Simulation summary

(0001)-oriented hexagonal Hf2S surface [P63/mmc, no. 194] / r2SCAN+rVV10 / vacuum work function 5.13 eV